| Compound | Space group | System | Method | Defect formation energy [eV] |
|---|---|---|---|---|
| Mo2Nb2Si10Ta | Fmmm | neutral tantalum-on-niobium antisite (TaNb), 45-atom cell, chemical potentials of the pure elements | DFT-PBEsol | 0.17 |
| Y2Sn3Sb | I41/amd | neutral Y-on-Sn antisite (12-fold site), 24-atom cell, from the pure elements | DFT-PBEsol | 1.09 |
| AgLa2Y | C2/m | neutral interstitial silver (Ag_i), 32-atom cell, chemical potentials of the pure elements | DFT-r2SCAN | 0.06 |
| HfZrCN | P3m1 | neutral Hf-on-Zr antisite (site 2 of 3), 36-atom cell, from the pure elements | DFT-r2SCAN | -0.07 |